DFT results

P6/mmm LaGa<sub>2</sub> (10-12) on top of P-4m2 AlGaAs<sub>2</sub> (100) [zincblende (110)]; r2SCAN+rVV10 (remark: this method failed a lab check: work of separation); interface separation energy: 1.53 J m⁻²
R-3m NaErS<sub>2</sub> (10-11) on top of Pnma MoO<sub>3</sub> (100); r2SCAN+rVV10; interface separation energy: 0.353 J m⁻²; shortest nearest-neighbour distance across the interface: 2.19 angstrom; dipole-induced potential shift at the interface: -1.30 eV
Pnma P<sub>2</sub>O<sub>5</sub> (100)/F-43m BeS (110); r2SCAN+rVV10 with HSE06 band edges; valence band step from BeS to P<sub>2</sub>O<sub>5</sub>: -5.07 eV; conduction band step from BeS to P<sub>2</sub>O<sub>5</sub>: -1.54 eV
Fm-3m RbF (100)/P2<sub>1</sub>/c Ba<sub>2</sub>Bi<sub>2</sub>O<sub>5</sub> (100); r2SCAN+rVV10 with HSE06 band edges; valence band step from Ba<sub>2</sub>Bi<sub>2</sub>O<sub>5</sub> to RbF: -3.04 eV; conduction band step from Ba<sub>2</sub>Bi<sub>2</sub>O<sub>5</sub> to RbF: 1.97 eV
Mn-Co compound MnCo in Pm-3m, (310) face; DFT (r2SCAN); electron work function: 3.97 eV
amorphous Sc0.7Er0.3O1.5 on GaN; r2SCAN with hybrid band edges (remark: a learned potential made the glass; 4f levels left out); valence band offset (barrier for holes): 1.06 eV
P4/nmm LaCuOS(102) on P-4m2 InGaP2(100) [zincblende (110)]; r2SCAN+rVV10 with HSE06 band edges; valence band step from InGaP<sub>2</sub> to LaCuOS: -0.124 eV; conduction band step from InGaP<sub>2</sub> to LaCuOS: 0.952 eV
P4mm BaTiO<sub>3</sub> (100)/P6<sub>3</sub>/mmc InSe (0001); r2SCAN+rVV10 with HSE06 band edges; valence band step from InSe to BaTiO<sub>3</sub>: -1.55 eV; conduction band step from InSe to BaTiO<sub>3</sub>: 0.617 eV
W(110) on Al-ended Nb2AlC(0001) (211 MAX structure); r2SCAN+rVV10; work of interfacial separation per unit area: 4.50 J m⁻²; min(W<sub>sep</sub>, 2γ_metal): 4.50 J m⁻²; contact angle (CA): 81.4 deg; equilibrium interfacial distance d<sub>0</sub>: 2.17 angstrom
In<sub>3</sub>Hf gate on a-HfSiO<sub>4</sub>; DFT (r2SCAN) (remark: a learned potential made the glass); Φ<sub>m</sub> of the separated electrode: 4.02 eV; work of separation W<sub>sep</sub> without relaxation: 0.446 J m⁻²
P-3m1 CaMg<sub>2</sub>Bi<sub>2</sub> (0001) on top of R-3 ZnPtF<sub>6</sub> (01-12); r2SCAN+rVV10; interface separation energy: 1.68 J m⁻²; shortest nearest-neighbour distance across the interface: 1.86 angstrom; dipole-induced potential shift at the interface: -2.89 eV
Cu (111) in contact with Ti<sub>2</sub>N (111) (anti-rutile structure); r2SCAN+rVV10; work of interfacial separation per unit area: 2.80 J m⁻²; min(W<sub>sep</sub>, 2γ_metal): 2.80 J m⁻²; contact angle (CA): 59.2 deg; equilibrium interfacial distance d<sub>0</sub>: 2.12 angstrom
In (101) in contact with ZrO<sub>2</sub> (−111) (baddeleyite structure); r2SCAN+rVV10; equilibrium interfacial distance d<sub>0</sub>: 2.22 angstrom
P2/c InNbO<sub>4</sub> (110)/R-3c NaNO<sub>3</sub> (10-14); r2SCAN+rVV10 with HSE06 band edges; valence band step from NaNO<sub>3</sub> to InNbO<sub>4</sub>: 1.47 eV; conduction band step from NaNO<sub>3</sub> to InNbO<sub>4</sub>: 1.21 eV
I-4 ZnIn<sub>2</sub>Se<sub>4</sub> (001) on top of Pbam PbZrO<sub>3</sub> (001), fit 2; r2SCAN+rVV10; interface separation energy: 1.09 J m⁻²; shortest nearest-neighbour distance across the interface: 2.16 angstrom; dipole-induced potential shift at the interface: 1.82 eV
I4<sub>1</sub>/amd Sn (100) contact to I-42d ZnGeAs<sub>2</sub> (101); r2SCAN+rVV10 with HSE06 band edges (remark: this method failed a lab check: a barrier's change between two metals on one substrate); E<sub>c</sub> − E<sub>F</sub> at the interface: 0.965 eV; E<sub>F</sub> − E<sub>v</sub> at the interface: 0.0559 eV
R-3c Al<sub>2</sub>O<sub>3</sub> (01-12) on top of P4<sub>2</sub>/mnm SnO<sub>2</sub> (100), fit 2; r2SCAN+rVV10; interface separation energy: 1.76 J m⁻²; shortest nearest-neighbour distance across the interface: 1.83 angstrom; dipole-induced potential shift at the interface: -1.71 eV
Pmc2<sub>1</sub> ScAlN<sub>2</sub> (110) [wurtzite (10-10)] on top of P3<sub>2</sub>21 SiO<sub>2</sub> (10-11), fit 2; r2SCAN+rVV10; shortest nearest-neighbour distance across the interface: 1.71 angstrom
2D heterostructure GeI<sub>2</sub>/CdI<sub>2</sub>; r2SCAN+rVV10 with HSE06 band edges; conduction band step from CdI<sub>2</sub> to GeI<sub>2</sub>: -0.0405 eV
I4/mcm Ta<sub>2</sub>B (101) on top of P6<sub>3</sub>/mmc NiAs (10-11); r2SCAN+rVV10; interface separation energy: 4.37 J m⁻²; shortest nearest-neighbour distance across the interface: 1.95 angstrom; ΔΦ (Ta<sub>2</sub>B relative to NiAs): -1.04 eV
MnCoAl in I4mm, (103) surface; DFT (r2SCAN); surface energy γ: 2.02 J m⁻²
P4<sub>2</sub>/mnm GeO<sub>2</sub> (100) on top of Pm-3m BaSnO<sub>3</sub> (100); r2SCAN+rVV10; interface separation energy: 1.15 J m⁻²; shortest nearest-neighbour distance across the interface: 1.91 angstrom; dipole-induced potential shift at the interface: 2.46 eV
Fm-3m Na2Te(110) on P42/nmc ZrO2(100); r2SCAN+rVV10 with HSE06 band edges; valence band step from ZrO<sub>2</sub> to Na<sub>2</sub>Te: 2.60 eV; conduction band step from ZrO<sub>2</sub> to Na<sub>2</sub>Te: -0.372 eV
Hf<sub>3</sub>Mn gate on a-Al<sub>2</sub>O<sub>3</sub>; DFT (r2SCAN) (remark: a learned potential made the glass; this method failed a lab check: effective work function on HfO₂); gate electrode EWF: 3.76 eV
I-4 BAsO<sub>4</sub> (100)/F-43m CdTe (110); r2SCAN+rVV10 with HSE06 band edges; valence band step from CdTe to BAsO<sub>4</sub>: -6.02 eV; conduction band step from CdTe to BAsO<sub>4</sub>: -0.567 eV
Pm-3m TmMg (110) on top of Cmcm CaTi<sub>2</sub>O<sub>4</sub> (001); r2SCAN+rVV10; interface separation energy: 2.16 J m⁻²; shortest nearest-neighbour distance across the interface: 2.07 angstrom; ΔΦ (TmMg relative to CaTi<sub>2</sub>O<sub>4</sub>): 1.06 eV
2D heterostructure MoSeS/MoTeS; r2SCAN+rVV10 with HSE06 band edges; conduction band step from MoTeS to MoSeS: 0.371 eV
γ-nickel, spin polarization neglected; DFT (r2SCAN); density ρ: 9.38 g cm⁻³; energy of cohesion: 4.53 eV per atom; DOS at the Fermi level: 3.422 per eV per atom; vs experiment: Ni (Fm-3m): cohesive energy = 431 kJ/mol, or 4.47 eV per atom; Ni (cubic, Fm-3m): density = 8.9 g/cm³ (293 K)
P63/mmc Mg(0001) on P63/mmc Pr(0001); r2SCAN+rVV10; interface separation energy: 1.66 J m⁻²; shortest nearest-neighbour distance across the interface: 3.17 angstrom; ΔΦ (Mg relative to Pr): 0.499 eV
P-6m2 WN (0001) contact to R3m GeTe (11-20); r2SCAN+rVV10 with HSE06 band edges (remark: this method failed a lab check: a barrier's change between two metals on one substrate); E<sub>c</sub> − E<sub>F</sub> at the interface: 0.695 eV
Pmn2<sub>1</sub> Ag<sub>3</sub>PSe<sub>4</sub> (010) on top of P4<sub>1</sub>2<sub>1</sub>2 TeO<sub>2</sub> (110); r2SCAN+rVV10; interface separation energy: 0.417 J m⁻²; shortest nearest-neighbour distance across the interface: 2.37 angstrom; dipole-induced potential shift at the interface: 0.423 eV
InAs (110)/IrSi interface; DFT (r2SCAN); interfacial energy: 1.22 J m⁻²